Simulation summary

According to transition-state theory on optB88-vdW//r2SCAN+rVV10, the reaction [C8H17O3P]H* + MoCl5 → [C8H17O3P]MoCl4* + HCl at a full inhibitor layer of octylphosphonic acid (bound by OctPO3H2 → PC8H18O3* + ½ H2; 5.9 per nm²) on bare Mo(110) (1.54 nm² cell, gas at 10 Pa) (remark: not checked against measurements; from a constrained structure, not a true saddle; with estimated vibrations) has a log10 of the reactive uptake coefficient at 400 °C of -58.5.
At the transition-state theory on optB88-vdW//r2SCAN+rVV10 level, the reaction Hf(MeCp)2Me2 → C14H19Hf* + H* (by C-H scission; Hf(MeCp)2Me2 = dimethylbis(methylcyclopentadienyl)hafnium) on clean C54-TiSi2(001) (lateral cell area 1.57 nm², under 10 Pa of gas) (remark: r2SCAN+rVV10 missed its lab check on sticking probabilities; the slab has a lower form) shows a log10 of the reactive uptake coefficient at 250 °C of 0.0.
At the transition-state theory on rev-vdW-DF2//r2SCAN+rVV10 level, the reaction O-H* + Hf(OtBu)4 → O-Hf(OtBu)3* + tBuOH (Hf(OtBu)4 = tetrakis(tert-butoxo)hafnium) on TiN(111) surface with a full O monolayer at bulk-continuation N sites, one in three O present as O-H (lateral cell area 1.62 nm², under 10 Pa of gas) (remark: this method missed its lab check on sticking probabilities; a lower, reacted state exists; no saddle was found) shows a log10 of the reactive uptake coefficient at 250 °C of -1.8.
At the transition-state theory on rev-vdW-DF2//r2SCAN+rVV10 level, the reaction O-H* + Ru(acac)3 → O-Ru(acac)2* + Hacac (Ru(acac)3 = tris(acetylacetonato)ruthenium) at a full inhibitor layer of acetic acid (bound by AcOH + OH* → C2H3O2* + H2O; 3.4 per nm²), less one molecule per cell, on amorphous SiO2 film surface with an areal OH density of 4.1/nm² (lateral cell area 1.45 nm², under 10 Pa of gas) (remark: not checked against measurements; from a constrained structure, not a true saddle; one patch of a glass that a learned potential made; the slab has a lower form; the top may be a constrained point on the way into the layer; with estimated vibrations) shows a log10 of the reactive uptake coefficient at 250 °C of -16.6.